DFT results

* bare TiN(100), reaction [C6H5O3P]H* + MoCl5 → [C6H5O3P]MoCl4* + HCl at a full inhibitor layer of phenylphosphonic acid (bound by PhPO3H2 → PC6H6O3* + ½ H2; 4.5 per nm²), less one molecule per cell,, 1.78 nm² cell: r²SCAN+rVV10 (remark: not checked against measurements; an unconfirmed saddle; the adsorbed precursor is ionized, so this holds only at about one per cell) activation barrier (from the adsorbed state) 2.19 eV
* clean ruthenium (0001) surface, reaction Ru(acac)3 → C15H20O6Ru* + H* (by C-H scission; Ru(acac)3 = tris(acetylacetonato)ruthenium) at a full inhibitor layer of acetic acid (bound by AcOH → C2H3O2* + ½ H2; 7.6 per nm²), less one molecule per cell,, 1.57 nm² supercell: r²SCAN+rVV10 reacting C-H distance at the transition state 1.64 Å, reacting H-Ru distance at the transition state 1.61 Å, reacting C-Ru distance at the transition state 2.27 Å
* clean tungsten (110) surface, tricarbonyl(trimethylenemethane)ruthenium adsorbed on a full inhibitor layer of aniline (bound by aniline → C6H6N* + ½ H2; 2.7 per nm²), less one molecule per cell,, 1.48 nm² supercell: transition-state theory on optB88-vdW//r²SCAN+rVV10 (remark: not checked against measurements; with estimated vibrations) Arrhenius activation energy of molecular desorption (250 °C) 2.73 eV, log10 of the rate constant of molecular desorption in s⁻¹ (150 °C) -12.2, log10 of the rate constant of molecular desorption in s⁻¹ (250 °C) -6.0, log10 of the rate constant of molecular desorption in s⁻¹ (350 °C) -1.8
* hydroxylated m-ZrO₂(1̄11) surface (4.5 bridging OH/nm²), reaction [C2H5O]* + MoCl5 → Cl* + [C2H5O]MoCl4 at a full inhibitor layer of ethanol (bound by EtOH + OH* → C2H5O* + H2O; 4.5 per nm²), A = 1.33 nm², P = 10 Pa: transition-state theory on rev-vdW-DF2//r²SCAN+rVV10 (remark: not checked against measurements; from a constrained structure, not a true saddle; the top may be a constrained point on the way into the layer; with estimated vibrations) Arrhenius activation energy of the reaction from the adsorbed state (400 °C) 0.23 eV, log10 of the rate constant of the reaction from the adsorbed state in s⁻¹ (400 °C) 10.3, log10 of the reaction probability per collision (400 °C) -3.3
* bare cubic TaN(100), distorted, reaction Si(nPr)(OMe)3 → C6H15O3Si* + H* (by C-H scission, with the H going to the surface's N; Si(nPr)(OMe)3 = trimethoxy(propyl)silane), 1.54 nm² supercell: optB88-vdW//r²SCAN+rVV10 (remark: r2SCAN+rVV10 missed its lab check on barriers; a structure isn't fully relaxed; its electronic state is in doubt; the ideal slab's distortion is peculiar to this cell) activation barrier (from the adsorbed state) 1.70 eV, transition-state energy (relative to the separated reactants) -1.33 eV
* a-MoO₃ with 4.1 OH/nm² (Mo native oxide model), reaction O-H* + Hf(NMe2)4 → O-Hf(NMe2)3* + HNMe2 (Hf(NMe2)4 = tetrakis(dimethylamido)hafnium) at a full inhibitor layer of 3-hexyne (bound by hexyne + H* → C6H11*; 2.7 per nm²), less one molecule per cell,, 1.46 nm² supercell: rev-vdW-DF2//r²SCAN+rVV10 (remark: not checked against measurements; a surface atom is drawn up, over an unknown barrier; from a constrained structure, not a true saddle; one patch of a glass that a learned potential made) transition-state energy (relative to the separated reactants) -1.09 eV
* surface-hydroxylated (1̄11)-oriented monoclinic HfO₂ carrying 2.3 terminally bound and 2.3 bridged OH per nm², reaction O-H* + Ru(EtCp)2 → O-Ru(EtCp)* + EtCpH (Ru(EtCp)2 = bis(ethylcyclopentadienyl)ruthenium) at a full inhibitor layer of (dimethylamino)trimethylsilane (bound by SiMe3(NMe2) + H* → SiC3H9* + C2H7N; 3.1 per nm²), 1.31 nm² supercell: r²SCAN+rVV10 (remark: not checked against measurements; from a constrained structure, not a true saddle) transition-state energy (relative to the separated reactants) 5.57 eV, shift of the transition-state energy by the inhibitor (inhibited less uninhibited surface, each at its best site) 4.65 eV
* NiSi(010) without adsorbates, in the Pnma convention that takes b as the shortest axis, reaction Ru(EtCp)2 → C14H17Ru* + H* (by C-H scission; Ru(EtCp)2 = bis(ethylcyclopentadienyl)ruthenium) at a full inhibitor layer of aniline (bound by aniline → C6H6N* + H*; 2.7 per nm²), less one molecule per cell,, A = 1.13 nm², P = 10 Pa: transition-state theory on rev-vdW-DF2//r²SCAN+rVV10 (remark: not checked against measurements; crowded by its periodic images; the slab has a lower form; with estimated vibrations) log10 of the rate constant of the reaction from the adsorbed state in s⁻¹ (250 °C) 1.7
* 0.50 ML O/Mo(110) in the (2×1) phase (3-fold hollow sites), reaction MoO2Cl2 → MoO2Cl* + Cl*, A = 1.12 nm², P = 10 Pa: transition-state theory on r²SCAN+rVV10 (remark: this method missed its lab check on sticking probabilities; a bond of the adsorbed molecule is much longer than in the gas; a lower path may exist; its electronic state is in doubt; other bonds change too; the path was followed in a higher electronic state) log10 of the prefactor of the reaction from the adsorbed state in s⁻¹ (250 °C) 13.3, log10 of the rate constant of the reaction from the adsorbed state in s⁻¹ (250 °C) 11.0
* amorphous Al2O3 with 7.2 OH per nm², reaction SiMe2Cl2 → SiMe2Cl* + Cl* (with one of the surface's OH pulled off it and onto the Si in the product's settled form, so that the unit has no bond to the surface; SiMe2Cl2 = dichlorodimethylsilane), 1.11 nm² cell: r²SCAN+rVV10 (remark: not checked against measurements; a product has no bond to the surface, and might desorb; one patch of a glass that a learned potential made; the slab has a lower form) reaction energy (from the separated reactants to the adsorbed products, with the surface annealed) -1.40 eV
* bare CoSi2(111), ending in a Si-Co-Si trilayer, reaction HfCl4 → HfCl3* + Cl* at a full inhibitor layer of (dimethylamino)trimethylsilane (bound by SiMe3(NMe2) → SiC5H14N* + H*; 2.7 per nm²), less one molecule per cell,, 1.10 nm² cell, gas at 10 Pa: transition-state theory on optB88-vdW//r²SCAN+rVV10 (remark: not checked against measurements; from a constrained structure, not a true saddle; the product can fall back, so it assumes a further step that takes 1 s; the top may be a constrained point on the way into the layer; with estimated vibrations) log10 of the net rate per site in s⁻¹, ignoring competing reactions (150 °C) -3.9, log10 of the net rate per site in s⁻¹, ignoring competing reactions (250 °C) -5.6, log10 of the net rate per site in s⁻¹, ignoring competing reactions (350 °C) -6.8
* amorphous SiO₂ with 4.1 OH/nm², tetrakis(dimethylamido)hafnium adsorbed on a full inhibitor layer of octylphosphonic acid (bound by OctPO3H2 + OH* → PC8H18O3* + H2O; 4.1 per nm²), less one molecule per cell,, 1.45 nm² supercell: ωB97M-V//r²SCAN+rVV10 (remark: not checked against measurements; one patch of a glass that a learned potential made; the reference layer relaxed to a lower form; the slab has a lower form) molecular adsorption energy (negative if bound) -0.97 eV
* model native oxide of W: a-WO₃, 4.1 OH nm⁻², H2O adsorbed on a full inhibitor layer of trimethoxy(propyl)silane (bound by Si(nPr)(OMe)3 + H* → SiC5H13O2* + CH4O; 2.0 per nm²), 1.46 nm² supercell: ωB97M-V//r²SCAN+rVV10 (remark: r2SCAN+rVV10 missed its lab check on layers' densities and losses; one patch of a glass that a learned potential made) molecular adsorption energy (negative if bound) -0.32 eV
* Cl-terminated Si₀.₅Ge₀.₅(100)-(2×1) (one Cl per dimer atom), reaction SiH3Cl → SiH3* + Cl* (opening one of the surface's Si-Ge bonds), A = 1.22 nm², P = 10 Pa: transition-state theory on HSE06-D3(BJ)//r²SCAN+rVV10 (remark: r2SCAN+rVV10 missed its lab check on sticking probabilities; a lower path may exist; one random arrangement of the alloy; the product can fall back, so it assumes a further step that takes 1 s; with estimated vibrations) log10 of the net rate per site in s⁻¹, ignoring competing reactions (150 °C) -25.9, log10 of the net rate per site in s⁻¹, ignoring competing reactions (250 °C) -23.1, log10 of the net rate per site in s⁻¹, ignoring competing reactions (350 °C) -21.5, log10 of the net rate per site in s⁻¹, ignoring competing reactions (450 °C) -20.3
* clean copper (111) surface, reaction Ru(EtCp)2 → C14H17Ru* + H* (by C-H scission; Ru(EtCp)2 = bis(ethylcyclopentadienyl)ruthenium) at a full inhibitor layer of (dimethylamino)dimethyl(octyl)silane (bound by SiMe2(nOct)(NMe2) → SiC12H28N* + ½ H2; 1.3 per nm²), less one molecule per cell,, 1.48 nm² supercell: optB88-vdW//r²SCAN+rVV10 (remark: not checked against measurements) transition-state energy (relative to the separated reactants) 0.19 eV, activation barrier (from the adsorbed state) 1.76 eV, shift of the transition-state energy by the inhibitor (inhibited less uninhibited surface, each at its best site) 0.01 eV, reaction energy (from the separated reactants to the adsorbed products) -0.90 eV
* wurtzite CoO(0001) with 5.7 bridging OH per nm² (a model of cobalt's native oxide), reaction Ru(tmm)(CO)3 → C7H5O3Ru* + H* (by C-H scission, and then H2O leaves to the gas; Ru(tmm)(CO)3 = tricarbonyl(trimethylenemethane)ruthenium) at a full inhibitor layer of aniline (bound by aniline + OH* → C6H6N* + H2O; 3.6 per nm²), 1.40 nm² cell: optB88-vdW//r²SCAN+rVV10 (remark: not checked against measurements; from a constrained structure, not a true saddle; this method nearly closes the oxide's gap) transition-state energy (relative to the separated reactants) 1.03 eV, activation barrier (from the adsorbed state) 1.84 eV, shift of the transition-state energy by the inhibitor (inhibited less uninhibited surface, each at its best site) 0.83 eV